Calculations on neutral V_Te (site 3 of 7) in ordered WS0.25Te1.75 (space group No. 156) (36-atom cell) with DFT-LDA yield a computed ε(lowest unoccupied) − ε(highest occupied) of 0.047 eV. With DSH, we obtain for F_O (site 1 of 5) in CoC14N2H18O5 (space group No. 6) (1 in 5) a computed ε(lowest unoccupied) − ε(highest occupied) of 3.323 eV, a M_tot per cell of 2 μB and a largest local spin magnetic moment μ_spin of 2.751 μB. Calculations on Co substituting for B in BN (space group F-43m) (6.25% Co) with HSE06 hybrid DFT yield a computed ε(lowest unoccupied) − ε(highest occupied) of 0.000 eV, a M_tot per cell of 2 μB and a largest local spin magnetic moment μ_spin of 1.914 μB. Calculations on CrF5 (space group No. 57) with HSE06 hybrid DFT yield a computed ε(lowest unoccupied) − ε(highest occupied) of 2.948 eV and a largest local spin magnetic moment μ_spin of 0.904 μB. With DFT (PBEsol), we obtain for silicon-site vanadium in Cu2HgSiS2Se2 (space group No. 5) (1 in 4) (remark: doubtful: the moment doesn't fit the electron count, so bands are partly filled on this k-mesh) a computed ε(lowest unoccupied) − ε(highest occupied) of 0.000 eV. Calculations on CuSeO4 (space group P-1) with DFT (PBEsol) yield a computed ε(lowest unoccupied) − ε(highest occupied) of 0.446 eV. With DFT-LDA, we obtain for Bi_Te (site 6 of 7) in W2Mo2STe7 (space group No. 1) (1 in 14) a computed ε(lowest unoccupied) − ε(highest occupied) of 0.000 eV. With RS-DDH, we obtain for Mn_Fe (site 1 of 2) in β-FeSi2 (1 in 8) a computed ε(lowest unoccupied) − ε(highest occupied) of 0.695 eV, a M_tot per cell of 1 μB and a largest local spin magnetic moment μ_spin of 1.355 μB. Calculations on Ge substituting for Sb in BaSb2B2O7 (space group R32) (1 in 8) with HSE06 hybrid DFT yield a computed ε(lowest unoccupied) − ε(highest occupied) of 2.002 eV, a M_tot per cell of 1 μB and a largest local spin magnetic moment μ_spin of 0.122 μB. Calculations on neutral V_W (next to 3 Se and 3 Te) in W2SSe2Te (space group No. 156) (24-atom cell) with r2SCAN+rVV10 (remark: doubtful: the moment doesn't fit the electron count, so bands are partly filled on this k-mesh) yield a computed ε(lowest unoccupied) − ε(highest occupied) of 0.000 eV. With DFT (PBEsol), we obtain for Ru_Al in β-Al2TiO5 (space group No. 63) (1 in 12) a computed ε(lowest unoccupied) − ε(highest occupied) of 0.355 eV. Calculations on neutral V_Sb (site 5 of 5) in In6AsSb5 (space group No. 5) (36-atom cell) with DFT-LDA yield a computed ε(lowest unoccupied) − ε(highest occupied) of 0.000 eV. Calculations on neutral W_i in VNbW2O10 (space group No. 99) (28-atom cell) with HISS yield a computed ε(lowest unoccupied) − ε(highest occupied) of 1.208 eV, a M_tot per cell of 2 μB and a largest local spin magnetic moment μ_spin of 0.780 μB. Calculations on Se substituting for P (site 1 of 2) in In6P2As3Sb (space group P1) (1 in 4) with DFT (PBEsol) yield a computed ε(lowest unoccupied) − ε(highest occupied) of 0.000 eV. With r2SCAN meta-GGA, we obtain for Sb_Ge (site 1 of 5) in Sn5Ge5Si2 (space group No. 156) (1 in 15) a computed ε(lowest unoccupied) − ε(highest occupied) of 0.000 eV. With HSE06 hybrid DFT, we obtain for Cs2RbFeF6 (space group No. 225) a computed ε(lowest unoccupied) − ε(highest occupied) of 5.243 eV and a largest local spin magnetic moment μ_spin of 4.268 μB. Calculations on Ge substituting for Al (site 3 of 4) in InGaAl4Sb6 (space group P1) (1 in 8) with HSE06 hybrid DFT yield a computed ε(lowest unoccupied) − ε(highest occupied) of 0.000 eV. Calculations on Te substituting for Sb (site 4 of 4) in In3Al3As2Sb4 (space group Cm) (6.25% Te) with DFT (PBEsol) yield a computed ε(lowest unoccupied) − ε(highest occupied) of 0.000 eV. With HSE06 hybrid DFT, we obtain for neutral Ga_i in InGa2Al3P6 (space group No. 115) (24-atom cell) a computed ε(lowest unoccupied) − ε(highest occupied) of 0.000 eV. With HSE06 hybrid DFT, we obtain for neutral V_Sn in InSnI3 (space group No. 148) (30-atom cell) a computed ε(lowest unoccupied) − ε(highest occupied) of 1.206 eV. With DFT (PBEsol), we obtain for neutral V_Sb (site 7 of 7) in GaAl6Sb7 (space group No. 160) (42-atom cell) a computed ε(lowest unoccupied) − ε(highest occupied) of 0.000 eV. With HSE06 hybrid DFT, we obtain for neutral V_Ca in a sheet of CaMnCl6 (32-atom cell) a computed ε(lowest unoccupied) − ε(highest occupied) of 0.346 eV, a M_tot per cell of 12 μB and a largest local spin magnetic moment μ_spin of 3.042 μB. With DSH, we obtain for Ru_Zr in reidite (ZrSiO4) (space group No. 88) (1 in 4) a computed ε(lowest unoccupied) − ε(highest occupied) of 3.798 eV, a M_tot per cell of 2 μB and a largest local spin magnetic moment μ_spin of 1.502 μB. Calculations on Ti_Mg in chalcopyrite MgGeAs2 (1 in 8) with GW (G0W0 from r2SCAN) yield a computed ε(lowest unoccupied) − ε(highest occupied) of 0.515 eV.